Calculated properties

We ran PBEsol ΔSCF on r²SCAN+rVV10 geometries on an N atom (in C6H17N3Zr; bonded to 2 C and Zr; N-C 1.44 to 1.45 Å, N-Zr 2.04 Å; one of 2 alike) of the adsorbed product of the step O-Zr(NMe2)3* + H → O-Zr(NMe2)2(NMeCH2)* + H2 (earlier: Zr(NMe2)4 binds at O-H and loses NMe2 as HNMe2) on α-cristobalite SiO2 (101) with silanol number αOH = 4.9 nm⁻² (single silanols) (coverage = 0.61/nm2) (remark: not checked against measurements; the product may have lower forms) and found that its N 1s CLS (reference: N coordinated to 2 C and 1 Zr in a free Zr(NMe2)4 molecule) is 0.27 eV.
When an N atom (bonded to 3 Ga at 1.81 to 1.88 Å; 3.0 Å from the defect's centre; 1.0 Å into the GaN from the interface at the N face (000-1) of GaN) at an N vacancy (charge +1; 3.3 Å into the GaN from the interface at the N face (000-1) of GaN) in a stack of Si3N4/GaN (polar faces) is calculated with HSE06 ΔSCF (remark: atoms' shifts narrowly missed their lab check; one small model of the interface), the N 1s binding energy shift with respect to the same atom without the defect is 0.74 eV.
When Y on Al's site next to Zn on Al's site in wurtzite AlN (space group P63mc) (charge -1, atom: N with 2 Al at 1.82 Å, 1 Zn at 2.01 Å and 1 Y at 2.15 Å, 2.0 Å from the defect) is calculated with r²SCAN ΔSCF (remark: such values missed their lab check), the N 1s core-level shift relative to the perfect crystal is -1.43 eV, the N 1s BE shift due to initial-state effects, relative to the perfect lattice is -1.15 eV and the final-state contribution to the N 1s core-level shift relative to the perfect crystal is -0.28 eV.
When Ge on C's site next to N on C's site in C (space group Fd-3m) (charge +1, atom: N with 3 C at 1.52 Å and 1 Ge at 1.79 Å, part of the defect) is calculated with PBEsol ΔSCF on r²SCAN geometries (remark: such values missed their lab check; one k-point can split like atoms by about 0.3 eV), the N 1s core-level binding energy shift relative to substitutional N on the C site in charge state +1 is -0.90 eV.